compound; symmetry; theory; average distance from the As site to its 4 nearest neighbors [Å]
In2GaAlP3As; Cm; r²SCAN; 2.524
NaAsSe3; C2/m; HSE; 2.349